Pt2Si3 in P63/mmc (+1.6% biaxial strain in the (0001) plane) was studied in DFT-PBE, where its electronic density of states near the Fermi level (within about 0.2 eV) equals 0.317 states/eV per atom, its E(ε) − E(0) equals 7.928 meV per atom and its mean in-plane stress (negative in compression) equals 4.785 GPa.

Within AM05, FeCoNi2 in Pmma is found to have an electronic density of states near the Fermi level (within about 0.2 eV) of 0.730 states/eV per atom, a degree of spin polarisation around E<sub>F</sub> of -54.90 % and a maximum site-projected spin moment of 2.680 μB.

Within DFT (LDA), ordered Hf<sub>0.5</sub>Ti<sub>0.5</sub>Te<sub>2</sub> in P-3m1, No. 164 (under uniaxial strain of -1.5% in the [11-20] direction, other dimensions fixed) is found to have an electronic density of states near the Fermi level (within about 0.2 eV) of 0.416 states/eV per atom.

MoGeSi in I4mm (-2.4% biaxial strain in the (110) plane) was studied in DFT-PBEsol (remark: doubtful), where its electronic density of states near the Fermi level (within about 0.2 eV) equals 0.094 states/eV per atom.

Within DFT-PBE, Ir1 Ni2 Pt1 Si4 in Pm, No. 6 (+2% equibiaxial strain in (100)) is found to have an electronic density of states near the Fermi level (within about 0.2 eV) of 0.315 states/eV per atom, an E(ε) − E(0) of 9.206 meV per atom and a mean in-plane stress (negative in compression) of 5.149 GPa.

C2 Cd1 In1 La6 in P4/mmm, No. 123 (+2.4% equibiaxial strain in (110)) was studied in DFT-PBEsol, where its electronic density of states near the Fermi level (within about 0.2 eV) equals 1.004 states/eV per atom, its E(ε) − E(0) equals 9.818 meV per atom and its mean in-plane stress (negative in compression) equals 2.416 GPa.

Ti in Fm-3m was studied in SCAN, where its electronic density of states near the Fermi level (within about 0.2 eV) equals 1.584 states/eV per atom, its average electron speed at the Fermi level equals 3.506 10⁵ m/s, its G<sub>VRH</sub> equals 42.54 GPa, its isotropic Young's modulus in the Voigt–Reuss–Hill (VRH) scheme equals 114.6 GPa, its stiffness matrix element C11 equals 150.9 GPa and its stiffness matrix element C12 equals 111.8 GPa. In the lab, Ti (P63/mmc) shows a shear modulus of 43.8 GPa (293 K, isotropic aggregate) and a Young's modulus of 120 GPa (polycrystal, 99.4 wt.% purity).

Within DFT (LDA), Co2 Fe3 Pt3 in P-4m2, No. 115 (lattice parameters set to Mn<sub>3</sub>Fe<sub>3</sub>Co<sub>2</sub> values) is found to have an electronic density of states near the Fermi level (within about 0.2 eV) of 1.280 states/eV per atom, a degree of spin polarisation around E<sub>F</sub> of -21.06 % and a maximum site-projected spin moment of 2.138 μB.

Within DFT-PBE, Pd1 Si2 Ti1 in P2<sub>1</sub>/m, No. 11 is found to have an electronic density of states near the Fermi level (within about 0.2 eV) of 0.348 states/eV per atom.

gray tin (Sn) (+0.5% equibiaxial strain in (001)) was studied in LAK, where its electronic density of states near the Fermi level (within about 0.2 eV) equals 0.038 states/eV per atom, its E(ε) − E(0) equals 0.388 meV per atom and its mean in-plane stress (negative in compression) equals 0.306 GPa.

CoCu in R-3m (-0.75% uniaxial strain along [11-20]) was studied in DFT (LDA), where its electronic density of states near the Fermi level (within about 0.2 eV) equals 1.061 states/eV per atom, its average electron speed at the Fermi level equals 3.256 10⁵ m/s, its degree of spin polarisation around E<sub>F</sub> equals -65.46 % and its maximum site-projected spin moment equals 1.550 μB.

Hf1 N3 Ti1 V1 in P3m1, No. 156 was studied in DFT-PBEsol (remark: doubtful), where its electronic density of states near the Fermi level (within about 0.2 eV) equals 0.509 states/eV per atom.

Co3 Cu3 Pt2 in P4mm, No. 99 (shear strain of +5.4% between the [001] and [110] directions) was studied in AM05, where its electronic density of states near the Fermi level (within about 0.2 eV) equals 0.853 states/eV per atom, its degree of spin polarisation around E<sub>F</sub> equals -58.70 % and its maximum site-projected spin moment equals 1.831 μB.

Within DFT-r2SCAN, C2 Hf1 Nb1 in P4/mmm, No. 123 is found to have an electronic density of states near the Fermi level (within about 0.2 eV) of 0.283 states/eV per atom.

Within DFT-PBE, B2 Cr1 Nb2 in P4/mbm, No. 127 is found to have an electronic density of states near the Fermi level (within about 0.2 eV) of 0.358 states/eV per atom.

Within DFT (LDA), C1 Hf4 N4 Zr1 in R3m, No. 160 (uniaxial strain ε = +2.4% along [1-100]) is found to have an electronic density of states near the Fermi level (within about 0.2 eV) of 0.303 states/eV per atom.